Computed values

Crystal & Space group & System & Method & Result \\
\hline
Sc2S & P-3m1 & +2.4% uniaxial strain along [1-100] & HSE06 & calculated energy gap 0.00 eV \\
Ruddlesden–Popper Sr3Ti2O7 & - & - & PBEsol & lowest zone-center optical phonon frequency (negative if imaginary) 82.77 1/cm; average lattice thermal conductivity at 300 K 4.290 W m-1 K-1; basal-plane (⊥ c) lattice thermal conductivity at T = 300 K 5.121 W m-1 K-1; lattice contribution to the c-axis thermal conductivity at 300 K 2.628 W m-1 K-1; isotropic average of the lattice thermal conductivity tensor at 300 K in the absence of isotopic disorder 4.299 W m-1 K-1 \\